Relaxed structures from a DFT study of interstitial Na at the Te core of the 30° Shockley partial in ZnTe (F-43m)

They can include metastable forms and reference structures, such as a clean host or a free molecule. Learned potentials proposed many of the starting structures, and made any amorphous part.

The defect in the dipole's cell (NaTe288Zn288, charge +2, net moment 1 μB), relaxed in r2SCAN:
577
Lattice="23.1802 -21.2111 1.0321 21.8721 21.2111 -1.1864 0 0 17.2967" pbc="T T T"
Zn 14.386 10.989 -0.463
Zn 29.384 11.07 -0.517
Te 29.386 13.701 -0.476
Te 16.918 6.585 -0.405
Zn 19.419 7.475 -0.356
Zn 26.92 7.53 -0.407
Te 19.408 10.126 -0.385
Te 26.903 10.167 -0.425
Zn 21.905 11.02 -0.375
Te 14.418 13.656 -0.449
Zn 16.931 14.53 -0.366
Zn 24.424 14.571 -0.376
Zn 24.509 3.983 -0.264
Te 24.444 6.624 -0.348
Te 21.928 13.669 -0.349
Te 24.478 17.218 -0.301
Zn 19.511 18.088 -0.258
Zn 29.678 0.513 -0.063
Te 19.752 -0.451 -0.003
Te 27.247 -0.444 -0.043
Zn 14.763 0.4 -0.018
Zn 22.227 0.444 -0.045
Te 24.947 -3.969 0.137
Te 17.432 -3.979 0.244
Zn 19.914 -3.094 0.151
Zn 27.438 -3.094 0.157
Zn 17.496 -6.621 0.303
Te 32.587 -3.91 0.278
Zn 12.487 -3.159 0.344
Te 15.007 -7.507 0.45
Zn 32.567 -6.604 0.365
Zn 10.009 -6.655 0.601
Zn 35.127 -3.14 0.649
Te 10.011 -4.022 0.677
Te 40.173 -4.023 0.745
Zn 5.103 -3.086 0.829
Zn 10.192 0.467 0.751
Te 35.364 -0.451 0.948
Te 42.829 -0.465 0.91
Te 5.236 -0.431 0.963
Zn 40.365 0.445 0.962
Zn 2.761 0.469 1.036
Te 40.549 3.087 1.183
Zn 5.48 4.007 1.24
Te 10.566 3.058 1.317
Zn 35.688 4.101 1.336
Te 35.672 6.712 1.416
Zn 8.075 7.513 1.41
Zn 33.176 0.737 1.549
Te 33.179 3.296 1.601
Zn 13.132 3.87 1.633
Te 13.119 6.543 1.636
Zn 30.648 7.593 1.618
Te 30.646 10.215 1.633
Zn 15.632 7.437 1.743
Te 15.64 10.102 1.711
Zn 25.652 11.048 1.746
Zn 28.16 14.592 1.707
Zn 28.223 4.027 1.825
Te 20.689 6.604 1.817
Te 28.187 6.659 1.751
Zn 23.179 7.501 1.811
Te 23.163 10.146 1.785
Zn 18.146 10.992 1.773
Te 18.178 13.65 1.796
Te 25.669 13.692 1.776
Zn 20.682 14.545 1.818
Te 18.265 3.07 1.868
Te 25.777 3.094 1.908
Zn 20.759 3.959 1.902
Te 20.744 17.197 1.893
Zn 23.249 18.108 1.875
Te 23.507 -0.448 2.122
Te 30.975 -0.434 2.124
Zn 18.469 0.441 2.138
Zn 25.97 0.458 2.095
Te 15.968 -0.456 2.236
Te 26.142 -18.095 2.261
Zn 21.177 -17.211 2.309
Te 21.182 -3.976 2.313
Te 28.739 -3.956 2.341
Zn 23.667 -3.092 2.283
Te 21.246 -14.568 2.393
Te 28.736 -14.555 2.37
Zn 23.746 -13.673 2.363
Te 23.773 -11.025 2.399
Zn 26.273 -10.142 2.402
Te 26.272 -7.488 2.382
Zn 21.248 -6.622 2.387
Zn 28.774 -6.621 2.422
Zn 16.162 -3.103 2.4
Zn 31.248 -3.112 2.389
Zn 16.305 -13.653 2.493
Te 16.292 -11.025 2.549
Te 31.289 -11.035 2.469
Zn 18.786 -10.143 2.455
Te 18.757 -7.503 2.452
Zn 33.803 -10.182 2.587
Te 33.825 -7.503 2.55
Zn 13.729 -6.62 2.612
Te 13.666 -3.951 2.625
Na 12.439 -0.841 2.621
Zn 11.275 -10.14 2.7
Zn 36.347 -6.672 2.739
Te 11.251 -7.508 2.756
Te 36.399 -4 2.814
Zn 8.832 -3.1 2.888
Zn 38.936 -3.134 2.911
Te 6.334 -3.975 2.972
Te 9.022 -0.438 2.996
Te 39.095 -0.471 3.106
Zn 6.516 0.48 3.116
Zn 36.667 0.504 3.133
Zn 44.088 0.452 3.08
Te 1.508 -0.447 3.18
Te 6.742 3.116 3.396
Zn 39.352 4.007 3.359
Te 36.845 3.125 3.469
Zn 9.281 3.97 3.468
Te 9.328 6.625 3.579
Zn 34.422 7.583 3.599
Te 11.876 10.126 3.737
Zn 31.883 4.136 3.782
Te 31.919 6.741 3.763
Zn 11.856 7.453 3.773
Zn 29.386 11.073 3.811
Te 14.454 3.012 3.888
Te 16.912 6.576 3.925
Zn 26.921 7.532 3.917
Te 19.406 10.122 3.939
Te 26.904 10.169 3.9
Zn 14.388 10.992 3.863
Zn 21.904 11.019 3.949
Te 14.419 13.658 3.876
Te 29.39 13.706 3.858
Zn 24.424 14.571 3.948
Te 29.486 3.131 3.992
Zn 16.964 3.923 4.004
Te 24.445 6.625 3.976
Zn 19.414 7.47 3.97
Te 21.928 13.669 3.974
Zn 16.932 14.53 3.957
Te 24.482 17.219 4.022
Te 22.039 3.082 4.08
Zn 24.511 3.984 4.059
Zn 19.511 18.088 4.063
Te 19.765 -0.456 4.295
Te 27.246 -0.444 4.275
Zn 22.236 0.443 4.26
Zn 29.677 0.513 4.258
Zn 24.906 -17.204 4.432
Te 22.4 -18.111 4.458
Te 24.985 -14.556 4.517
Zn 27.492 -13.67 4.533
Te 22.508 -7.499 4.547
Zn 25.002 -6.621 4.536
Te 24.946 -3.969 4.456
Zn 19.912 -3.099 4.464
Zn 27.438 -3.094 4.478
Zn 14.781 0.424 4.479
Te 17.52 -14.569 4.635
Zn 20.017 -13.675 4.565
Te 20.028 -11.033 4.605
Te 27.53 -11.015 4.567
Zn 22.524 -10.147 4.562
Zn 30.039 -10.144 4.623
Te 30.055 -7.476 4.598
Zn 17.499 -6.63 4.616
Te 17.432 -3.989 4.552
Te 32.587 -3.91 4.602
Zn 15.034 -10.146 4.715
Te 15.008 -7.511 4.74
Zn 32.567 -6.604 4.689
Te 12.533 -11.005 4.841
Zn 10.014 -6.648 4.95
Te 10.017 -4.015 5.039
Zn 12.501 -3.147 4.952
Zn 35.127 -3.14 4.973
Te 40.173 -4.022 5.068
Zn 5.107 -3.082 5.157
Te 42.829 -0.464 5.227
Zn 10.198 0.466 5.247
Te 35.363 -0.451 5.27
Te 5.251 -0.428 5.265
Zn 40.365 0.446 5.283
Zn 2.772 0.468 5.341
Te 12.564 -0.579 5.526
Te 40.549 3.089 5.504
Te 10.537 3.086 5.649
Zn 5.484 4.002 5.567
Zn 35.688 4.099 5.659
Te 35.671 6.709 5.737
Zn 8.075 7.513 5.738
Zn 33.174 0.736 5.874
Te 33.178 3.294 5.924
Zn 30.647 7.587 5.942
Zn 13.107 3.867 5.976
Te 13.115 6.543 5.962
Te 15.639 10.101 6.035
Te 30.644 10.208 5.958
Zn 28.151 14.59 6.037
Zn 28.223 4.025 6.148
Te 20.692 6.608 6.141
Te 28.186 6.656 6.074
Zn 15.627 7.436 6.071
Zn 23.181 7.502 6.135
Te 23.161 10.146 6.11
Zn 18.144 10.991 6.097
Zn 25.65 11.046 6.07
Te 18.177 13.649 6.119
Te 25.662 13.689 6.101
Zn 20.68 14.545 6.141
Te 18.28 3.062 6.194
Te 25.778 3.094 6.231
Zn 20.765 3.965 6.226
Te 20.742 17.197 6.215
Zn 23.246 18.11 6.196
Te 23.512 -0.447 6.436
Te 30.973 -0.435 6.447
Zn 25.974 0.457 6.414
Zn 18.582 0.435 6.481
Te 26.145 -18.096 6.585
Zn 21.177 -17.211 6.63
Te 21.186 -3.979 6.627
Zn 23.669 -3.092 6.602
Te 16.143 -0.488 6.591
Te 21.244 -14.567 6.715
Te 28.737 -14.557 6.692
Zn 23.745 -13.673 6.685
Te 23.772 -11.024 6.721
Zn 26.272 -10.142 6.725
Te 26.27 -7.488 6.705
Zn 21.248 -6.624 6.706
Zn 28.773 -6.621 6.746
Te 28.737 -3.956 6.664
Zn 16.213 -3.132 6.744
Zn 31.247 -3.112 6.713
Zn 16.306 -13.659 6.809
Te 31.289 -11.035 6.795
Zn 18.786 -10.149 6.774
Te 18.759 -7.51 6.768
Te 16.292 -11.033 6.855
Zn 33.803 -10.181 6.914
Te 33.824 -7.502 6.875
Zn 11.273 -10.153 7.027
Zn 13.78 -6.719 6.956
Te 13.777 -4.105 7.014
Te 11.268 -7.527 7.086
Zn 36.346 -6.672 7.063
Te 36.399 -3.999 7.138
Zn 8.81 -3.088 7.234
Zn 38.935 -3.133 7.233
Te 6.317 -3.981 7.304
Te 39.095 -0.47 7.428
Te 8.896 -0.436 7.37
Zn 44.086 0.453 7.396
Te 1.506 -0.444 7.488
Zn 6.447 0.48 7.468
Zn 36.666 0.503 7.456
Te 6.724 3.119 7.732
Zn 39.351 4.007 7.681
Te 36.844 3.124 7.793
Zn 9.267 3.971 7.81
Te 9.323 6.625 7.912
Zn 34.421 7.571 7.924
Zn 31.883 4.13 8.106
Te 31.917 6.734 8.087
Zn 11.853 7.451 8.1
Te 11.875 10.125 8.063
Zn 29.383 11.067 8.135
Te 14.454 2.994 8.197
Te 16.911 6.569 8.247
Zn 26.922 7.531 8.241
Te 26.902 10.166 8.224
Zn 14.386 10.991 8.186
Te 14.417 13.657 8.199
Te 29.386 13.696 8.181
Te 29.485 3.128 8.317
Zn 16.959 3.912 8.321
Te 24.447 6.626 8.3
Zn 19.411 7.467 8.294
Te 19.404 10.119 8.264
Zn 21.901 11.016 8.273
Te 21.922 13.666 8.298
Zn 16.931 14.53 8.281
Zn 24.416 14.568 8.273
Te 24.465 17.215 8.347
Te 22.049 3.083 8.403
Zn 24.518 3.987 8.383
Zn 19.508 18.089 8.385
Te 19.834 -0.462 8.642
Te 27.245 -0.444 8.599
Zn 22.286 0.448 8.598
Zn 29.676 0.511 8.582
Zn 14.788 0.389 8.697
Te 22.397 -18.11 8.781
Zn 24.903 -17.203 8.755
Te 24.983 -14.555 8.84
Te 24.946 -3.968 8.778
Zn 19.945 -3.106 8.796
Zn 27.437 -3.094 8.801
Zn 20.015 -13.676 8.888
Zn 27.491 -13.67 8.856
Te 20.025 -11.034 8.929
Te 27.528 -11.015 8.891
Zn 22.521 -10.146 8.885
Zn 30.038 -10.144 8.949
Te 22.506 -7.499 8.87
Te 30.054 -7.476 8.923
Zn 17.518 -6.651 8.947
Zn 25 -6.62 8.859
Te 17.478 -4.013 8.891
Te 32.586 -3.909 8.926
Te 17.518 -14.57 8.957
Zn 15.051 -10.206 9.047
Zn 32.566 -6.603 9.014
Te 15.049 -7.587 9.08
Te 12.535 -11.02 9.166
Zn 12.513 -3.229 9.182
Zn 10.011 -6.662 9.269
Zn 35.127 -3.14 9.298
Te 10.012 -4.035 9.357
Te 40.171 -4.022 9.391
Zn 5.086 -3.085 9.483
Te 12.504 -0.642 9.51
Te 42.826 -0.463 9.546
Te 35.365 -0.451 9.596
Te 5.185 -0.431 9.6
Zn 40.363 0.448 9.605
Zn 10.128 0.455 9.558
Zn 2.724 0.474 9.671
Te 40.545 3.091 9.83
Zn 5.471 4.01 9.896
Te 10.545 3.063 9.975
Zn 35.687 4.094 9.984
Te 35.672 6.703 10.064
Zn 8.072 7.511 10.071
Zn 33.173 0.732 10.194
Te 33.177 3.291 10.25
Zn 13.123 3.847 10.294
Te 13.116 6.53 10.283
Zn 30.647 7.583 10.266
Te 30.644 10.203 10.281
Te 28.186 6.655 10.399
Zn 15.625 7.432 10.39
Te 15.637 10.098 10.358
Te 23.159 10.145 10.433
Zn 18.142 10.99 10.421
Zn 25.648 11.044 10.394
Te 18.173 13.648 10.443
Te 25.658 13.686 10.424
Zn 28.147 14.586 10.356
Te 18.284 3.06 10.511
Zn 20.767 3.962 10.546
Zn 28.225 4.025 10.474
Te 20.693 6.607 10.464
Zn 23.181 7.501 10.459
Zn 20.676 14.543 10.465
Te 20.733 17.195 10.539
Zn 23.234 18.109 10.521
Te 25.781 3.094 10.556
Zn 25.988 0.459 10.748
Te 23.531 -0.448 10.779
Te 30.971 -0.435 10.772
Zn 18.576 0.429 10.781
Te 26.132 -18.092 10.912
Zn 23.681 -3.093 10.933
Te 16.14 -0.494 10.854
Zn 21.173 -17.208 10.954
Te 21.241 -14.565 11.041
Te 28.732 -14.552 11.019
Zn 23.742 -13.671 11.008
Te 23.768 -11.022 11.046
Zn 26.27 -10.141 11.049
Te 26.267 -7.486 11.03
Zn 21.256 -6.627 11.037
Te 21.202 -3.983 10.965
Te 28.735 -3.955 10.989
Zn 16.212 -3.135 11.048
Zn 31.245 -3.112 11.037
Zn 16.31 -13.677 11.142
Te 31.288 -11.036 11.122
Zn 18.79 -10.156 11.105
Te 18.77 -7.518 11.104
Zn 28.77 -6.62 11.071
Te 16.302 -11.055 11.198
Zn 33.802 -10.181 11.238
Te 33.824 -7.502 11.199
Zn 11.273 -10.16 11.348
Zn 13.792 -6.756 11.255
Te 13.791 -4.151 11.273
Te 11.27 -7.537 11.404
Zn 36.346 -6.672 11.388
Te 36.4 -4 11.462
Zn 8.802 -3.091 11.54
Te 6.309 -3.986 11.622
Zn 38.937 -3.133 11.558
Te 8.841 -0.442 11.681
Zn 44.066 0.454 11.724
Te 39.099 -0.47 11.754
Te 1.479 -0.446 11.82
Zn 6.405 0.484 11.777
Zn 36.669 0.503 11.782
Zn 39.351 4.006 12.012
Te 6.72 3.118 12.054
Te 36.845 3.124 12.12
Zn 9.276 3.947 12.134
Te 9.325 6.609 12.238
Zn 34.421 7.571 12.249
Zn 31.883 4.13 12.432
Te 31.917 6.734 12.413
Zn 11.853 7.444 12.418
Te 11.874 10.119 12.385
Te 14.48 3.009 12.52
Te 26.902 10.166 12.548
Zn 14.385 10.989 12.509
Zn 29.384 11.067 12.456
Te 14.417 13.656 12.524
Te 29.387 13.697 12.499
Te 29.486 3.128 12.643
Zn 16.975 3.928 12.639
Te 16.917 6.58 12.568
Te 24.446 6.625 12.624
Zn 19.417 7.472 12.616
Zn 26.921 7.53 12.565
Te 19.405 10.123 12.587
Zn 21.902 11.018 12.597
Te 21.92 13.666 12.622
Zn 16.93 14.529 12.606
Zn 24.415 14.567 12.595
Te 22.046 3.083 12.727
Zn 24.515 3.986 12.707
Te 24.46 17.213 12.669
Zn 19.508 18.088 12.714
Te 27.247 -0.444 12.934
Zn 22.27 0.447 12.924
Zn 29.678 0.511 12.912
Te 12.463 -0.651 12.971
Te 19.813 -0.459 12.962
Zn 14.844 0.399 12.972
Te 22.389 -18.109 13.106
Zn 24.894 -17.199 13.08
Te 24.948 -3.968 13.113
Zn 19.941 -3.101 13.119
Zn 27.439 -3.094 13.13
Te 24.979 -14.552 13.165
Zn 20.016 -13.676 13.217
Zn 27.487 -13.666 13.181
Te 27.526 -11.011 13.215
Zn 22.522 -10.146 13.214
Te 22.507 -7.498 13.204
Te 30.053 -7.474 13.247
Zn 25.001 -6.62 13.188
Te 17.473 -4.007 13.207
Te 17.519 -14.57 13.295
Te 20.026 -11.033 13.263
Zn 30.037 -10.142 13.273
Zn 17.515 -6.646 13.271
Zn 32.566 -6.603 13.338
Te 32.586 -3.909 13.25
Zn 15.051 -10.203 13.377
Te 15.046 -7.583 13.405
Zn 12.516 -3.217 13.404
Te 12.536 -11.021 13.491
Zn 10.011 -6.656 13.581
Zn 35.127 -3.141 13.622
Te 10.016 -4.029 13.665
Te 40.171 -4.023 13.717
Zn 5.079 -3.087 13.798
Zn 10.209 0.424 13.839
Te 35.367 -0.452 13.92
Te 42.829 -0.464 13.882
Te 5.161 -0.433 13.916
Zn 40.365 0.444 13.936
Zn 2.706 0.476 13.995
Te 40.547 3.087 14.158
Zn 5.468 4.012 14.212
Te 10.573 3.038 14.297
Zn 35.689 4.099 14.31
Te 35.672 6.709 14.391
Zn 8.073 7.51 14.388
Zn 33.177 0.736 14.514
Te 33.179 3.294 14.575
Zn 13.137 3.854 14.613
Te 13.12 6.534 14.604
Zn 30.647 7.586 14.59
Te 30.644 10.207 14.604
Te 28.185 6.655 14.724
Zn 15.629 7.437 14.711
Te 15.639 10.102 14.682
Zn 18.144 10.992 14.745
Zn 25.649 11.044 14.717
Te 25.658 13.686 14.746
Zn 28.147 14.584 14.673
Te 18.28 3.067 14.835
Zn 28.222 4.025 14.799
Te 20.693 6.608 14.788
Zn 23.181 7.501 14.783
Te 23.16 10.145 14.758
Te 18.176 13.65 14.768
Zn 20.68 14.545 14.791
Zn 23.244 18.11 14.849
Te 25.776 3.094 14.882
Zn 20.765 3.963 14.87
Te 20.74 17.197 14.866
Te 23.509 -0.446 15.111
Te 30.977 -0.433 15.099
Zn 18.535 0.434 15.09
Zn 25.972 0.458 15.076
Te 26.128 -18.091 15.233
Te 16.086 -0.479 15.162
Zn 21.174 -17.21 15.282
Te 28.731 -14.55 15.342
Zn 23.744 -13.672 15.336
Te 21.186 -3.975 15.297
Te 28.738 -3.955 15.315
Zn 23.67 -3.091 15.261
Te 21.244 -14.567 15.368
Te 23.771 -11.024 15.372
Te 31.288 -11.037 15.444
Zn 18.784 -10.144 15.434
Zn 26.272 -10.142 15.375
Te 18.759 -7.505 15.438
Te 26.271 -7.487 15.356
Zn 21.248 -6.621 15.365
Zn 28.773 -6.62 15.395
Zn 16.208 -3.117 15.351
Zn 31.248 -3.111 15.362
Zn 16.307 -13.658 15.475
Te 16.292 -11.031 15.54
Te 33.824 -7.504 15.523
Te 13.771 -4.098 15.535
Zn 33.803 -10.183 15.56
Zn 13.778 -6.715 15.559
Zn 11.273 -10.153 15.669
Te 11.267 -7.528 15.721
Zn 36.346 -6.673 15.712
Te 36.399 -4.001 15.787
Zn 8.795 -3.097 15.845
Te 6.305 -3.987 15.937
Zn 38.936 -3.135 15.884
Te 8.831 -0.442 15.939
Te 39.096 -0.471 16.081
Zn 6.396 0.492 16.071
Zn 36.668 0.504 16.107
Zn 44.083 0.451 16.059
Te 1.502 -0.445 16.163
Zn 39.352 4.007 16.336
Te 6.724 3.121 16.368
Te 36.846 3.125 16.444
Zn 9.281 3.949 16.433
Te 9.327 6.609 16.554
Zn 34.423 7.583 16.574
Te 31.919 6.741 16.737
Zn 11.855 7.445 16.739
Te 11.875 10.12 16.709
Te 14.48 3.021 16.848
Zn 31.884 4.136 16.756
Te 12.384 -0.61 17.004
Te 29.486 3.131 16.966
Zn 16.975 3.935 16.963
Te 22.037 3.082 17.053
Te 22.395 -18.111 17.432
Zn 24.9 -17.202 17.406
Te 24.983 -14.555 17.491
Zn 20.017 -13.675 17.541
Zn 27.49 -13.669 17.507
Te 27.529 -11.014 17.54
Zn 22.523 -10.146 17.538
Te 22.508 -7.499 17.525
Zn 25.002 -6.62 17.511
Te 17.52 -14.569 17.617
Te 20.028 -11.032 17.584
Zn 30.038 -10.143 17.595
Te 30.055 -7.475 17.571
Zn 15.034 -10.143 17.71
Te 12.533 -11.005 17.816
